ZnAlGa2Fe8 (space group #2) by BEEF-vdW (remark: doubtful: it includes the strain energy of another functional's geometry) => Fe4GaAl–Fe4GaZn mixing energy (C2/m endmembers as reference) -2.234 meV/atom